Computed values

- Ga$_2$PdY (Cmcm, #63): vdW-DF3-opt1 density of electronic states g(E) within roughly 0.2 eV on either side of the Fermi level 0.426 states/eV per atom
- RhMg$_2$ (Cmcm, #63), (001) face, 13.4 Å thin film: DFT (PBEsol) density of electronic states g(E) within roughly 0.2 eV on either side of the Fermi level 0.367 states/eV per atom
- NiCo$_2$, (001) slab, thickness ≈ 10 Å, indexed as {100} in the underlying cubic cell, Fe substituted for the outermost Co: DFT (PBEsol) density of electronic states g(E) within roughly 0.2 eV on either side of the Fermi level 1.026 states/eV per atom, highest spin moment of any atom 2.924 μB
- Rh$_2$Ta (Cmcm, #63): MGGAC density of electronic states g(E) within roughly 0.2 eV on either side of the Fermi level 0.632 states/eV per atom
- PuOBr (P4/nmm, #129), (100) face, 10.1 Å thin film: DFT (PBEsol) (remark: doubtful) density of electronic states g(E) within roughly 0.2 eV on either side of the Fermi level 1.880 states/eV per atom, spin polarization around the Fermi energy 100 %
- BaAu4As2, (100) film, about 12 Å thick (on the ordered crystal's own axes), with Hg for the outermost Au: r2SCAN meta-GGA (remark: doubtful) density of electronic states g(E) within roughly 0.2 eV on either side of the Fermi level 0.443 states/eV per atom
- RuY$_2$Ca (P4/mmm, #123), (110) face, 12.0 Å thin film: HSE06 hybrid DFT (remark: doubtful) density of electronic states g(E) within roughly 0.2 eV on either side of the Fermi level 0.769 states/eV per atom
- RhTa (P2/m, #10), (001) face, 18.1 Å thin film: r2SCAN meta-GGA density of electronic states g(E) within roughly 0.2 eV on either side of the Fermi level 0.866 states/eV per atom